Calculated properties

We ran r²SCAN on Mn on Sn's site in amorphous SnO2 (mean over sites, Fermi level at the valence band's top, against δ-Mn and grey Sn) (remark: the same calculation in HSE06 failed its lab check; a learned potential made the glass) and found that its formation energy in charge state 0 is -0.23 eV and its formation energy in charge state -1 is 1.48 eV.

We ran r²SCAN on a C-for-O substitution in a-GeO<sub>2</sub> (site-averaged, E<sub>F</sub> at VBM, referenced to graphite and molecular O<sub>2</sub>) (remark: the same calculation in HSE06 failed its lab check; a learned potential made the glass) and found that its formation energy in charge state +2 is 1.72 eV.

We ran r²SCAN on Ca in an interstitial position in a-SiO<sub>2</sub> (site-averaged, E<sub>F</sub> at VBM, μ_Ca from fcc Ca) (remark: the same calculation in HSE06 failed its lab check; a learned potential made the glass) and found that its formation energy in charge state 0 is -0.12 eV.

When a Bi-for-La substitution in a-LaAlO<sub>3</sub> (mean over sites, Fermi level at the valence band's top, against rhombohedral Bi and double hcp La) is calculated with r²SCAN (remark: the same calculation in HSE06 failed its lab check; a learned potential made the glass), the formation energy in charge state +1 is 6.09 eV, the formation energy in charge state 0 is 6.23 eV and the formation energy in charge state -1 is 9.47 eV.

We ran r²SCAN on C on N's site in amorphous Si4O5N2 (mean over sites, Fermi level at the valence band's top, against graphite and N2 molecules) (remark: the same calculation in HSE06 failed its lab check in oxides; a learned potential made the glass; a lower structure may be missing) and found that its formation energy in charge state +2 is 4.44 eV, its formation energy in charge state +1 is 3.71 eV, its formation energy in charge state 0 is 3.74 eV and its formation energy in charge state -1 is 5.73 eV.

When a Mn-for-Sn substitution in a-ZnSnO<sub>3</sub> (mean over sites, Fermi level at the valence band's top, against δ-Mn and grey Sn) is calculated with r²SCAN (remark: the same calculation in HSE06 failed its lab check; a learned potential made the glass), the formation energy in charge state 0 is -0.20 eV, the formation energy in charge state -1 is 0.91 eV and the formation energy in charge state -2 is 3.41 eV.